Simulation summary

Within HISS, Ni<sub>4</sub>CoSc<sub>5</sub> [P4/mmm, #123] is found to have a density of states within about 0.2 eV of the Fermi level of 0.364 states/eV per atom, a spin polarisation near the Fermi level of 31.11 % and a largest spin moment on one atom of 1.488 μB.
Within DFT-LDA, the (10-10) face of MnTl<sub>2</sub>GeCl<sub>6</sub> [R-3, #148] (slab thickness = 8.3 Å) (remark: not the ground state) is found to have an ionization potential of 5.80 eV.
Within OFR2, Sn<sub>4</sub>AgIr<sub>3</sub>Ba<sub>2</sub> [C222, #21] is found to have a density of states within about 0.4 eV of the Fermi level of 0.685 states/eV per atom.
The (100) face of CuAu<sub>3</sub> [I4/mmm, #139] (slab thickness = 9.9 Å) was studied in HSE06 hybrid DFT, where its density of states within about 0.2 eV of the Fermi level equals 0.210 states/eV per atom.